crystal, space group, case, theory, remark, result
Al6P3SbAs2, No. 5, -, PBE, doubtful, "relative permittivity εr (electronic contribution, averaged over directions) 9.348"
h-Al2Ti, -, "(100) surface plane, t_film = 7.8 Å", PBE, -, density of states N(E) averaged over approximately EF ± 0.2 eV 0.742 states/eV per atom
calcite-type GaBO3, -, "neutral point defect V_O, 40-atom simulation cell, with respect to the elemental phases", PBEsol, -, defect formation energy 6.00 eV
LiIO3, No. 143, "point defect W_I, 1 of 6 replaced", LDA, -, net spin magnetic moment per cell 0.966 Bohr magnetons; maximum spin magnetic moment on a single atom 0.147 Bohr magnetons
Al6Ga3In2ScP12, No. 1, -, HSE06, -, computed band-gap energy 2.34 eV
MoTe2, No. 11, -, LDA, -, density of states N(E) averaged over approximately EF ± 0.4 eV 0.379 states/eV per atom
ZnBe2Cd2Mg3S8, No. 3, -, PBEsol, -, atomic volume 20.2 Å³ per atom
PtPdCs4C4, No. 164, "point defect Ag_Pd, 1 of 4 replaced", LDA, doubtful, net spin magnetic moment per cell 0.002 Bohr magnetons; maximum spin magnetic moment on a single atom 0.000 Bohr magnetons